DFT results

## monoclinic Ga4SnSb2Te (Cm)
LDA results
theoretical band gap: 0.00 eV

## trigonal MgAl2SnO6 (P-3m1), at a pressure of 3 GPa
HSE06+D3 results
theoretical band gap: 1.67 eV

## monoclinic Ga6AlInAs7Sb (Cm)
HSE06 results
theoretical band gap: 1.04 eV

## TiAu5As (P4/mmm)
PBEsol results
theoretical band gap: 0.00 eV